DFT results

Q: What does r²SCAN with semicore states give for an O atom (bonded to 2 In and 1 Ga at 1.81 to 2.18 Å) in amorphous InGaZnO4 of low density (5.24 g/cm³) (defect-free, quenched sample 4) (remark: such values missed their lab check; a learned potential made the glass)?
A: The quadrupole coupling C_Q of ¹⁷O is 3.79 MHz.